Simulation summary

## Fe_4 on clean Si(100)-p(2×2) with buckled dimers, best structure from the search, no reaction with the substrate
HSE06+D3(BJ)//r²SCAN+rVV10 results
remark: the same calculation in r2SCAN+rVV10 missed its lab check; may include a change of the surface itself; an atom lies within the surface; the lowest form lies wholly beneath the top layer; another search's cluster is lower in this method; rests on an intact structure that is metastable against reacting with the surface
cohesive energy per atom of the adsorbed cluster, including its bonding to the surface, vs. free atoms (positive = bound): 2.77 eV